Calculated properties

AlSb (F-43m) with Ge on 6.25% of the Sb sites (1.1×10²¹ cm⁻³), periodic array of neutral dopants, at the undoped r2SCAN+rVV10 lattice, no spin-orbit coupling by r2SCAN meta-GGA (remark: not checked against measurements) -> number of delocalised holes introduced per dopant 1